First-principles data

alpha-Al2O3 [R-3c], La on Al's site next to Si on Al's site, charge 0, spin 1/2, about C1 symmetry, nucleus: O with 2 Al at 1.71 to 1.80 Å and 1 La at 2.09 Å, 2.35 Å from the atom with the most spin | r2SCAN on HSE06 geometries (remark: this charge is never the stable one) | ¹⁷O NQCC 2.95 MHz | spin density integrated over the atom's Voronoi cell 0.106 electrons